First-principles data

compound & symmetry & method & formation enthalpy [eV per atom] \\
\hline
WIr$_{2}$ intermetallic & Immm, #71 & r2SCAN & -0.24 \\
beta-CaB$_{2}$H$_{8}$ & P4$_{2}$/m, #84 & r2SCAN & -0.40 \\